Crystal & Method & Remark & Result \\
\hline
gas-phase dissociative ionization e⁻ + AsCl2(NEtMe) → AsCl2 + NEtMe⁺ (rearranged) + 2 e⁻ & B2GP-PLYP-D3(BJ)//ωB97X-D3(BJ) & not checked against measurements & reaction threshold energy from thermochemistry at 0 K 7.77 eV \\
the gas-phase dissociation BF → B + F & B2GP-PLYP-D3(BJ)//ωB97X-D3(BJ) & not checked against measurements & dissociation energy at 0 K 7.72 eV \\